According to WC, tetragonal AgAl2CuSe4 [I-4] (remark: doubtful: it includes the strain energy of another functional's geometry) has a mixing energy relative to AgAlSe2 and CuAlSe2 in the I-42d structure of 7.623 meV per atom.